Simulation summary

Task: estimate the rev-vdW-DF2//r2SCAN+rVV10 result for the reaction Ru(dmpd)* + H2 → RuH* + Hdmpd on amorphous HfO2 with 6.7 OH per nm², functionalized through O-H* + Ru(dmpd)2 → O-Ru(dmpd)* + Hdmpd, dmpd = dimethylpentadienyl (lateral cell area: 1.19 nm²) (remark: not checked against measurements; a structure isn't fully relaxed; one patch of a glass that a learned potential made; the precursor's own reaction is doubtful; the reference surface relaxed to a lower form).
Answer: reaction energy (from the separated reactants to the separated products) 3.23 eV and desorption energy of the gaseous product 3.37 eV